Simulation summary

[DFT (PBE)] Cu4In3Sn (Pmm2, no. 25): density of states within about 0.2 eV of the Fermi level = 0.332 states/eV per atom
[DFT (r2SCAN)] β′-AgZn (Pm-3m), -0.75% biaxial strain in the (001) plane: density of states within about 0.2 eV of the Fermi level = 0.235 states/eV per atom, mean Fermi velocity = 15.26 10⁵ m/s, energy relative to the unstrained cell = 0.982 meV/atom, mean in-plane stress, positive in tension = -0.881 GPa
[DFT (PBEsol)] TaW2 (Fmmm, no. 69): density of states within about 0.2 eV of the Fermi level = 0.441 states/eV per atom, mean Fermi velocity = 7.976 10⁵ m/s
[LAK] rock-salt hafnium carbide (Fm-3m, no. 225): density of states within about 0.2 eV of the Fermi level = 0.110 states/eV per atom